Crystal & Case & Theory & Remark & Result \\
\hline
Ti(CH₃)Cl₃* dissociation to Ti(CH₃)Cl₂* and Cl* on CH₃-precovered (8.8 nm⁻²), Si-terminated C54-TiSi₂(111) & slab cell with a surface area of 1.36 nm² & harmonic transition-state theory on rev-vdW-DF2 & this method missed its lab check on clean surfaces' barriers; the surface itself rearranges; an adsorbed state may be short-lived; it may split as it lands; the barrier may be too high, as the path starts above the reactants' lowest state; the layer rearranges into a higher form than its reference, and a lower one may exist; may include a further rebuilding of the surface; may be too fast, as any rise to the separated fragments isn't counted & log10 of the forward rate constant in s⁻¹ at 200 °C -10.4; log10 of the forward rate constant in s⁻¹ at 300 °C -6.6; log10 of the forward rate constant in s⁻¹ at 400 °C -4.0 \\
amorphous In-Ga-Zn oxide (In:Ga:Zn = 2:3:1) & In atom (with a share of the trapped electrons; neighbours O at 2.13, 2.15, 2.18 and 2.20 Å; nearest metal In at 2.77 Å; 2.04 Å from the defect) at an O vacancy with one H 2.6 Å away (charge -1; as H on metal; the missing O was bonded to 3 In; the metals nearest to the vacant site are In at 1.5 Å, In at 2.0 Å, In at 2.3 Å, Ga at 3.1 Å and Zn at 3.2 Å) & HSE06 ΔSCF on r2SCAN geometries & not checked against measurements; a learned potential made the glass; metals trap two of the electrons, and in HSE06 such forms are almost never as stable as charge +1; without the cell's charged background, about 0.2 eV higher per unit of positive charge & In 3d core-level binding energy shift relative to the In average in the defect-free film -0.52 eV \\
γ-InSe (R3m) with 2 at.% of the Se sublattice occupied by Br (3.4×10^20 cm^-3) & layered bulk, periodic neutral impurities, site with 3 In neighbors in the layer's upper half (z), cell held at the host r2SCAN+rVV10 lattice, point group 3m at the dopant, SOC neglected & r2SCAN on r2SCAN+rVV10 geometries & the same calculation in HSE06 missed its lab check; another form is close in energy, and other methods may prefer it & free-carrier optical mass for light polarised along c (rigid-band host, equal electron concentration) 0.295 mₑ; optical effective mass normal to c of the undoped host at the same electron density in the rigid-band approximation 0.325 mₑ \\
amorphous mixed oxide of indium, gallium and zinc in the atomic proportions 1:2:1 & O atom (bonded to 1 In, 1 Ga and 2 Zn; 2.77 Å from the defect) at an O vacancy (charge +2; the missing O was bonded to 2 In and 1 Ga; nearest metals Ga at 2.4 Å, In at 2.4 Å, In at 2.4 Å, Zn at 3.0 Å and In at 3.6 Å) & LAK on r2SCAN geometries & such values missed their lab check; a learned potential made the glass & electric quadrupole coupling constant C_Q of the O-17 nucleus 4.02 MHz \\
adsorbate-free α-Al₂O₃(0001) & reaction Al* + CH3COOH(g) → Al(CH3COO)* + H* (on O) at a top Al atom (originally bonded to 3 O), 1.37 nm² slab cell & RPBE//r2SCAN+rVV10 & not checked against measurements & ligand-uptake reaction energy -1.80 eV \\
a-GaZnO (Ga:Zn = 1:1) & O atom (neighbours Ga at 1.85 Å (which has 4 O), Ga at 1.88 Å (4 O), Ga at 1.91 Å (4 O)), sample 7, generated by quenching, no defect introduced, smeared by 1 eV, energy axis anchored to the peak position measured for ZnO & LAK with a full core hole on r2SCAN geometries & not checked against measurements; a learned potential made the glass & absolute height of the 1st of 3 peaks in the oxygen K-edge absorption spectrum 1.31 Mb; maximum cross-section σ_max of O K-edge absorption peak 2 of 3 1.24 Mb; oxygen K-edge X-ray absorption cross section at peak 3 of 3 0.35 Mb \\
the reaction 3 Mo((CH3)3CN)2(N(CH3)2)2(g) + SiHCl3(g) → Mo3Si(s) + 6 CH3C(CH2)CH3(g) + 6 CH3NCH2(g) + 5 H2(g) + 3 N2(g) + 3 HCl(g) & - & optB88-vdW//rev-vdW-DF2 & this method missed its lab check, putting depositions too far uphill & electronic reaction energy ΔE_r 13.47 eV; reaction free energy ΔG(T = 200 °C, p_i = 1 bar for each gas) -2.17 eV; reaction free energy ΔG(T = 300 °C, p_i = 1 bar for each gas) -4.95 eV; reaction free energy ΔG(T = 400 °C, p_i = 1 bar for each gas) -7.74 eV \\
gas-phase adduct of Ti(NH₂)₂I₂ with NH₃ preceding protonolysis to Ti(NH₂)₃I and HI & spin multiplicity 1 & ωB97M-V//ωB97X-D3(BJ) & not checked against measurements & enthalpy relative to the separated reactants at 298 K -66.3 kJ mol⁻¹ \\